{"compound": "amorphous HfO2 between TaN(001) electrodes with 4.8 more O per nm²", "system": "Hf atom (bonded to 5 O at 2.00 to 2.29 Å and 1 N at 2.12 Å; bonded to the added N; 3.5 Å into the amorphous HfO2 from the electrode's outer plane) at interstitial N (1.6 Å into the amorphous HfO2 from the electrode's outer plane) in a stack", "method": "r²SCAN ΔSCF", "remark": "atoms' shifts narrowly missed their lab check; one small model of the interface; the stack has a lower, rebuilt form; includes a wider rearrangement of the stack; the oxide's binding energies are probably too high", "difference of the Hf 4f binding energy from that of gaseous HfF4 (the solid's counted from the Fermi level, and the gas's from the vacuum level) [eV]": -8.39}